triclinic C6H20CuMnO16 (No. 2)
functional: r2SCAN+U+rVV10
density of states effective mass for electrons: 14 m_0
effective conduction band density of states (300 K): 1.3e+21 cm^-3
energy of the next same-spin conduction band above the lowest conduction band: 2.54 eV
energy separation to the opposite-spin conduction band minimum: 2.54 eV
effective hole mass: 39 m_0
DOS effective mass m*_DOS (holes): 10 m_0

orthorhombic KNa2Sn2Cl7 (No. 44)
functional: r2SCAN+rVV10
density of states effective mass for electrons: 1.2 m_0
effective conduction band density of states (300 K): 3.4e+19 cm^-3
gap to the next-higher conduction band: 0.15 eV
effective hole mass: 0.43 m_0
DOS effective mass m*_DOS (holes): 1.1 m_0
effective DOS Nv (T = 300 K): 2.7e+19 cm^-3

monoclinic Na3CrO4 (No. 4)
functional: r2SCAN+U
density of states effective mass for electrons: 13 m_0
effective conduction band density of states (300 K): 1.2e+21 cm^-3
energy of the next same-spin conduction band above the lowest conduction band: 0.00 eV
energy separation to the opposite-spin conduction band minimum: 0.86 eV
effective hole mass: 10 m_0
DOS effective mass m*_DOS (holes): 7.3 m_0

orthorhombic CsBe4(BO3)3 (No. 62)
functional: DFT-r2SCAN
density of states effective mass for electrons: 0.59 m_0
effective conduction band density of states (300 K): 1.1e+19 cm^-3
gap to the next-higher conduction band: 0.34 eV
effective hole mass: 10 m_0
DOS effective mass m*_DOS (holes): 12 m_0
effective DOS Nv (T = 300 K): 1.1e+21 cm^-3